| formula | system | functional | internuclear separation R(Ti–Si) [Å] | minimum Ti-N distance [Å] |
|---|---|---|---|---|
| gaseous Ti(SiH3)(NMe2)3⁺ | doublet, rearranged, cation of: tris(dimethylamido)(silyl)titanium | ωB97X-D3(BJ) | 3.105 | 1.847 |